r²SCAN predicts that the (110) surface plane of Heusler AgAuZn₂ (outermost layer AgAuZn₂, subsurface AgAuZn₂) has an outward relaxation of surface Ag atoms relative to the slab center of 0.12 Å, an outward relaxation of surface Au atoms relative to the slab center of -0.08 Å and an outward relaxation of surface Zn atoms relative to the slab center of 0.05 Å. r²SCAN predicts that the (0001) surface plane of rhombohedral Ba₂MgB₆O₁₂ in R-3 (outermost layer Ba, subsurface B₃O₆) has an outward relaxation of surface Ba atoms relative to the slab center of -0.46 Å. r²SCAN gives the (110) surface plane of alpha-calcium (outermost layer Ca, subsurface Ca) an outward relaxation of surface Ca atoms relative to the slab center of -0.04 Å. r²SCAN+rVV10 gives the (111) surface plane of β-tin monoselenide (outermost layer SnSe, subsurface SnSe) an outward relaxation of surface Se atoms relative to the slab center of -0.02 Å and an outward relaxation of surface Sn atoms relative to the slab center of -0.14 Å. r²SCAN gives the (01-12) surface of Rb5InPb8 in R-3m (ending in Rb (out of RbPb) over Pb (out of RbPb) and Rb) an outward relaxation of surface Rb atoms relative to the slab center of -0.26 Å. r²SCAN gives the (100) surface of Co3Ga2Al in P4/mmm (ending in half a plane of Ga2Al over 3 Co) an outward relaxation of surface Ga atoms relative to the slab center of -0.12 Å and an outward relaxation of surface Al atoms relative to the slab center of -0.16 Å. r²SCAN+rVV10 gives the (10-10) surface plane of trigonal Bi₂In₂Te₅ in P-3m1 (outermost layer Te (out of BiTe₂), subsurface BiTe (out of BiTe₂) and In₂Te) an outward relaxation of surface Te atoms relative to the slab center of -0.48 Å. r²SCAN+rVV10 predicts that the (010) surface plane of triclinic NaYbP₂S₆ in P-1 (outermost layer S, subsurface P) has an outward relaxation of surface S atoms relative to the slab center of 0.18 Å. r²SCAN+rVV10 predicts that the (103) surface of MnAl2Te4 in I-42m (ending in Te over Al) has an outward relaxation of surface Te atoms relative to the slab center of 0.13 Å. r²SCAN predicts that the (10-10) surface plane of CrSi2-type niobium digermanide (outermost layer a half-occupied layer of Nb, subsurface 2 Ge) has an outward relaxation of surface Nb atoms relative to the slab center of -0.40 Å. r²SCAN+rVV10 predicts that the (010) surface of In3SbTe2 in Immm (ending in In3SbTe2 over In3SbTe2) has an outward relaxation of surface Te atoms relative to the slab center of 0.13 Å and an outward relaxation of surface Sb atoms relative to the slab center of 0.05 Å. r²SCAN gives the (100) surface plane of orthorhombic BaLaCuO₃ in Cmcm (outermost layer BaLaCuO₃, subsurface BaLaCuO₃) an outward relaxation of surface Ba atoms relative to the slab center of 0.21 Å, an outward relaxation of surface La atoms relative to the slab center of -0.23 Å and an outward relaxation of surface Cu atoms relative to the slab center of -0.08 Å. r²SCAN gives the (100) surface of HfCr2 in Fd-3m (ending in half a plane of Cr over Hf) an outward relaxation of surface Cr atoms relative to the slab center of 0.04 Å. r²SCAN+rVV10 predicts that the (101) surface of C6H15NO8 in P21 (ending in H (out of 3 H) over HO, H, O, 2 H (out of 3 H) and N) has an outward relaxation of surface H atoms relative to the slab center of -0.57 Å. r²SCAN+rVV10 predicts that the (100) surface of C14H16CdN2O6S in C2/c (ending in 2 H over C2H, H and H) has an outward relaxation of surface H atoms relative to the slab center of 0.02 Å. r²SCAN gives the (001) surface plane of arsenopyrite-type rhodium diantimonide (outermost layer Sb, subsurface Sb and Rh) an outward relaxation of surface Sb atoms relative to the slab center of -0.24 Å. r²SCAN gives the (011) surface plane of orthorhombic PbTi₂O₅ in Pmmn (outermost layer O, subsurface Pb) an outward relaxation of surface O atoms relative to the slab center of -0.07 Å. r²SCAN predicts that the (101) surface plane of tetragonal CuAuAl₄ in P4/mmm (outermost layer Al, subsurface Al and CuAu) has an outward relaxation of surface Al atoms relative to the slab center of -0.15 Å. r²SCAN gives the (100) surface plane of modified-fluorite ruthenium(IV) oxide (outermost layer O, subsurface Ru) an outward relaxation of surface O atoms relative to the slab center of -0.05 Å. r²SCAN gives the (001) surface plane of tetragonal CaHfPt₂ in P4/mmm (outermost layer a half-occupied layer of Ca, subsurface Pt) an outward relaxation of surface Ca atoms relative to the slab center of -0.29 Å. r²SCAN predicts that the (112) surface plane of tetragonal MgCrPd₆ in P4/mmm (outermost layer MgCrPd₆, subsurface MgCrPd₆) has an outward relaxation of surface Pd atoms relative to the slab center of -0.02 Å, an outward relaxation of surface Cr atoms relative to the slab center of -0.06 Å and an outward relaxation of surface Mg atoms relative to the slab center of 0.01 Å. r²SCAN predicts that the (010) surface plane of orthorhombic CaGaO(BO₃) in Ccc2 (outermost layer O, subsurface Ca) has an outward relaxation of surface O atoms relative to the slab center of -0.13 Å. r²SCAN gives the (010) surface of Mg2InPN4 in Pmn21 (ending in Mg2N2 over PN) an outward relaxation of surface N atoms relative to the slab center of -0.04 Å and an outward relaxation of surface Mg atoms relative to the slab center of -0.20 Å. r²SCAN gives the (101) surface of YMnSe3 in Pnma (ending in Se over Y) an outward relaxation of surface Se atoms relative to the slab center of 0.24 Å. r²SCAN predicts that the (101) surface of Hf2NbSb in P4/mmm (ending in half a plane of Nb over Hf) has an outward relaxation of surface Nb atoms relative to the slab center of -0.34 Å. r²SCAN gives the (11-20) surface of Bi6SeO12 in R-3 (ending in Bi over O and BiO) an outward relaxation of surface Bi atoms relative to the slab center of -0.19 Å. r²SCAN predicts that the (101) surface of ErCo2B2 in I4/mmm (ending in half a plane of Er over Co) has an outward relaxation of surface Er atoms relative to the slab center of -0.17 Å. r²SCAN gives the (001) surface of Ca4N2S in Cmcm (ending in half a plane of CaS over Ca) an outward relaxation of surface S atoms relative to the slab center of -0.26 Å and an outward relaxation of surface Ca atoms relative to the slab center of -0.12 Å. r²SCAN predicts that the (101) surface of LaCuOS in P4/nmm (ending in La over CuO) has an outward relaxation of surface La atoms relative to the slab center of -0.08 Å. r²SCAN predicts that the (021) surface plane of C49 zirconium disilicide (outermost layer Si, subsurface Si and Zr) has an outward relaxation of surface Si atoms relative to the slab center of 0.01 Å. r²SCAN predicts that the (20-1) surface of Sr3Ge2N2 in P21/m (ending in Sr over Sr and Ge) has an outward relaxation of surface Sr atoms relative to the slab center of -0.06 Å. r²SCAN gives the (010) surface of BaVS3 in Cmc21 (ending in S over Ba) an outward relaxation of surface S atoms relative to the slab center of 0.03 Å.